Computed values

We ran rSCAN on Ba2SrHfTi2O9 in Cmmm (remark: doubtful: it includes the strain energy of another functional's geometry) and found that its enthalpy of mixing ΔH_mix from the Cmmm end members Ba2SrTi3O9 and Ba2SrHf3O9 is 9.373 meV atom⁻¹.